Computed values

Formula	Symmetry	Case	Theory	Remark	Result	experiment
Heusler Co2TiSn	Fm-3m	-	PBEsol	-	theoretical E_gap 0.00 eV	-
aluminum tantalate	Pbcn	(110)-oriented surface	r2SCAN	-	surface formation energy 1.40 J/m^2	-
Be4Al7BO16	P1	-	r2SCAN	-	density 3.68 g/cc; decomposition energy (negative if stable) 35 meV atom⁻¹; E_coh per atom 6.41 eV per atom	-
Na3FeAs2	Ibam	-	r2SCANh	-	formation energy from the elements -0.50 eV per atom	-
YRhGaSb3	C2/m	-	r2SCAN+rVV10	-	formation energy from the elements -0.54 eV per atom	-
I₃La₂N	Cmme	-	HSE06	-	theoretical E_gap 2.52 eV	-
YSbSe4	Cm	-	r2SCAN+rVV10	-	density 5.39 g/cc; decomposition energy (negative if stable) 17 meV atom⁻¹; E_coh per atom 4.02 eV per atom	-
F₈Fe₂Zn	P-4	-	r2SCAN+U	-	density 3.82 g/cc; decomposition energy (negative if stable) 55 meV atom⁻¹	-
As₂Mn₅Te₂	P-4m2	-	r2SCAN+rVV10	-	cell volume per atom 23.9 Å3/atom	-
Pd2SnRuTe6	P2/m	-	r2SCAN+rVV10	-	cell volume per atom 24.5 Å3/atom	-
F₈SeSi	P-1	-	r2SCAN+rVV10	-	density 3.24 g/cc; decomposition energy (negative if stable) -20 meV atom⁻¹; E_coh per atom 4.10 eV per atom	-
BaCo₃Sc	R3m	-	r2SCAN	-	density 4.80 g/cc; decomposition energy (negative if stable) 427 meV atom⁻¹; E_coh per atom 3.79 eV per atom; Fermi-level density of states 0.82 per eV per atom	-
AgCrIn₈	Cmcm	-	r2SCAN	-	maximum local magnetic moment 3.19 μ_B; saturation magnetic polarisation Js 0.00 T; absolute spin polarisation at the Fermi level 0.00 %	-
FIn₂Li₃Se₄	Cm	-	r2SCAN	-	theoretical E_gap 1.77 eV	-
Cu₂Ge₃O₈	C2/m	-	DFT (HSE06)	-	HSE06 band gap before the G0W0 quasiparticle correction 3.72 eV	-
FeO₄Zn₃	Pmc2₁	-	r2SCAN+U	-	maximum local magnetic moment 3.30 μ_B; saturation magnetic polarisation Js 0.00 T; min(E_non-FM) − EFM -66 meV per magnetic atom	-
ZrAg4As3	P21/m	-	r2SCAN+rVV10	-	cell volume per atom 18.2 Å3/atom	-
AsNi₃O₈V	C2/m	-	r2SCAN+U	-	maximum local magnetic moment 1.70 μ_B; saturation magnetic polarisation Js 0.00 T; min(E_non-FM) − EFM -3 meV per magnetic atom	-
Ba5YbIn4F24	P4/m	-	r2SCAN	the magnetic order is undecided	magnetic moment per atom 0.01 μB per atom	-
Au₄CuNiPd₂	P4/mmm	-	PBEsol	the magnetic order is undecided	maximum local magnetic moment 0.28 μ_B; saturation magnetic polarisation Js 0.03 T; absolute spin polarisation at the Fermi level 32 %; min(E_non-FM) − EFM 1 meV per magnetic atom	-
NO₄Ta₃	C2/m	-	r2SCAN	-	formation energy from the elements -2.18 eV per atom	-
Se₃Sn	P2	-	r2SCAN+rVV10	-	magnetic moment per atom 0.00 μB per atom	-
CaMg₂O₄V	R-3m	-	r2SCAN+U	-	formation energy from the elements -2.81 eV per atom	-
InPbTe₆Tl₈	I4/m	-	r2SCAN+rVV10	-	magnetic moment per atom 0.00 μB per atom	-
B₄N₂O₃	Fdd2	-	HSE06	-	theoretical smallest valence-to-conduction band separation at the same k-point 6.09 eV	-
CoCs₃Fe₃O₈	P1	-	HSE06	-	formation energy from the elements -1.61 eV per atom	-
rock-salt VC	Fm-3m	-	r2SCAN	-	density 5.87 g/cc; E_coh per atom 6.68 eV per atom; Fermi-level density of states 0.537 per eV per atom	density 5.8 g/cm³, cohesive energy 6.93 eV per atom (NaCl type)
Cl₃Cr₂H₃O₃	Fdd2	-	r2SCAN+U	-	formation energy from the elements -1.47 eV per atom	-
O₁₂RhY₆	R-3	-	r2SCAN	-	formation energy from the elements -3.19 eV per atom	-
SnSr₂Tl₂Zn	P3m1	-	r2SCAN	-	cell volume per atom 29.1 Å3/atom	-
O₆Ta₂V	Pbcn	-	r2SCAN	-	shear modulus 77 GPa; modulus of elasticity 199 GPa	-
K10MgSc8GeS20	P2	-	HSE06	-	cell volume per atom 22.9 Å3/atom	-